Calculated properties

GeVMoO6 (Pc)
functional: r²SCAN+U and HSE06
remark: signs depend on the cell's orientation
piezoelectric coefficient d31: 0.8 pC/N
piezoelectric coefficient d32: 1.1 pC/N
piezoelectric coefficient d33: -1.1 pC/N
piezoelectric coefficient d35: -0.9 pC/N

BaPdWO6 (P312)
functional: r2SCAN
remark: signs depend on the cell's orientation
piezoelectric coefficient d14: -9.4 pC/N
piezoelectric coefficient d22: -4.7 pC/N

Cd5OS4 (I-4m2)
functional: r2SCAN
remark: signs depend on the cell's orientation
piezoelectric coefficient d15: -19.0 pC/N
piezoelectric coefficient d31: -8.1 pC/N

SnSbF5 (Cc)
functional: r2SCAN
remark: signs depend on the cell's orientation
piezoelectric coefficient d11: 42.1 pC/N
piezoelectric coefficient d12: -16.8 pC/N
piezoelectric coefficient d13: 6.4 pC/N
piezoelectric coefficient d15: 23.5 pC/N
piezoelectric coefficient d24: -32.3 pC/N
piezoelectric coefficient d26: 35.6 pC/N

C4H12BKO12Sr (P1)
functional: r²SCAN+rVV10 and r²SCAN
remark: signs depend on the cell's orientation
piezoelectric coefficient d11: -0.3 pC/N
piezoelectric coefficient d12: -5.4 pC/N
piezoelectric coefficient d13: 5.9 pC/N
piezoelectric coefficient d14: -9.5 pC/N
piezoelectric coefficient d15: -5.8 pC/N
piezoelectric coefficient d16: -7.9 pC/N

BaCaCdSb2 (Cmc2_1)
functional: r²SCAN+rVV10 and r²SCAN
remark: signs depend on the cell's orientation
piezoelectric coefficient d15: 3.1 pC/N
piezoelectric coefficient d24: 13.1 pC/N
piezoelectric coefficient d31: -1.2 pC/N
piezoelectric coefficient d32: 9.0 pC/N
piezoelectric coefficient d33: -8.0 pC/N

WMoTeSe3 (P-6m2)
functional: r²SCAN+rVV10 and r²SCAN
remark: signs depend on the cell's orientation
piezoelectric coefficient d22: 0.9 pC/N

La2GeMoO8 (I-4)
functional: r2SCAN
remark: signs depend on the cell's orientation
piezoelectric coefficient d14: -25.8 pC/N
piezoelectric coefficient d15: -6.2 pC/N
piezoelectric coefficient d31: -21.2 pC/N
piezoelectric coefficient d36: -49.2 pC/N

BaAg2SiSe3S (P1)
functional: r²SCAN+rVV10 and r²SCAN
remark: signs depend on the cell's orientation
piezoelectric coefficient d21: -3.2 pC/N
piezoelectric coefficient d22: 5.0 pC/N
piezoelectric coefficient d23: -0.6 pC/N
piezoelectric coefficient d24: -2.8 pC/N
piezoelectric coefficient d25: 0.1 pC/N
piezoelectric coefficient d26: 2.5 pC/N

LiNbO3-type nickel(II) titanate
functional: r²SCAN+U and HSE06
remark: signs depend on the cell's orientation
piezoelectric coefficient d15: 30.1 pC/N
piezoelectric coefficient d22: 6.0 pC/N
piezoelectric coefficient d31: 0.2 pC/N
piezoelectric coefficient d33: 4.8 pC/N

Hg2Cd3SeS4 (I-4m2)
functional: r²SCAN+rVV10 and r²SCAN
remark: signs depend on the cell's orientation
piezoelectric coefficient d15: -18.5 pC/N
piezoelectric coefficient d31: -8.5 pC/N

YAlSe3 (Pm)
functional: r²SCAN+rVV10 and r²SCAN
remark: signs depend on the cell's orientation
piezoelectric coefficient d11: 5.8 pC/N
piezoelectric coefficient d12: -5.8 pC/N
piezoelectric coefficient d13: -5.6 pC/N
piezoelectric coefficient d15: -18.2 pC/N
piezoelectric coefficient d24: -0.6 pC/N
piezoelectric coefficient d26: 1.4 pC/N